DFT results

r²SCAN+rVV10 with HSE06 band edges run on BiSb3Se6 (P21/m, #11), missing Bi atom (VBi) (remark: further charges may be stable) finished: transition level ε(3-/+) measured from the VBM = 0.07 eV, transition level ε(3-/+) measured down from the CBM = 0.76 eV
DFT-r2SCAN run on calcium indium phosphide CaIn2P2 (P63/mmc, #194), (0001)-oriented surface, In-terminated, with P beneath finished: energy of the lowest unoccupied surface state below the CBM = 0.52 eV, half the trace of the surface stress tensor (tensile positive) = -1.0 N/m